First-principles data

Crystal & Symmetry & Case & Functional & Remark & Result \\
\hline
ordered PbZr0.5Ti0.5O3 & No. 8 & hole-type charge carriers & r²SCAN + spin-orbit coupling & - & (PF/τ)_max (300 K, abs(S) ≥ 100 μV/K) 3.8 ×10¹⁰ W/(m K² s) \\
defect chalcopyrite ZnIn2Te4 & - & n-type carriers & HSE06 + spin-orbit coupling & - & (PF/τ)_max (300 K, abs(S) ≥ 100 μV/K) 4.9 ×10¹⁰ W/(m K² s); (PF/τ)_max (600 K, abs(S) ≥ 100 μV/K) 33 ×10¹⁰ W/(m K² s) \\
Sr5Bi2O2 & No. 123 & hole-type charge carriers & r²SCAN + spin-orbit coupling & The undoped crystal's own electrons and holes change the coefficient by 10 μV/K or more up to 10¹⁸ per cm³ at 600 K and up to 10¹⁹ at 900 K, and the second set's often at heavier doping and lower temperature too. Those values hang on the gap, and on giving electrons and holes the same relaxation time. r2SCAN usually makes a gap too narrow. HSE06 gives these bands a gap of 0.63 eV & largest ratio of power factor to scattering time at 300 K 3.2 ×10¹⁰ W/(m K² s); largest ratio of power factor to scattering time at 600 K 10 ×10¹⁰ W/(m K² s); largest ratio of power factor to scattering time at 900 K 18 ×10¹⁰ W/(m K² s) \\
ordered Cd0.5Zn0.5S & No. 26 & hole-type charge carriers & r²SCAN + spin-orbit coupling & - & (PF/τ)_max (300 K, abs(S) ≥ 100 μV/K) 8.7 ×10¹⁰ W/(m K² s) \\